* α-SiO2(0001) (quartz) with 9.7 geminal Si–OH groups per nm², surface O atom (bonded to Si; accepting an H bond from N, accepting an H bond from O; 0.1 Å above the adsorbate-free surface's top heavy atom) beside intact adsorbed HNMe2, surface concentration Γ = 0.70 nm⁻²: r2SCAN on r2SCAN+rVV10 geometries O Bader charge (ground state) -1.50 e, Bader charge on O in the core-hole state, including the charge of the hole -0.84 e